Simulation summary

We ran HSE06 ΔSCF on a Si atom (bonded to 2 O at 1.59 to 1.61 Å, 1 F at 1.61 Å and 1 Si at 2.38 Å; bonded to the added F; 0.6 Å into the Si from the interface) at a regular Si-Si bond with added 2 F (charge 0; 1.1 Å into the Si from the interface) in a stack of model structure 2 for the SiO2-on-Si(001) system (remark: atoms' shifts narrowly missed their lab check; one small model of the interface; the frozen core made Si's shifts 12% too large in test molecules) and found that its Si 2p binding energy shift with respect to the average in the interior of defect-free silicon is 2.69 eV.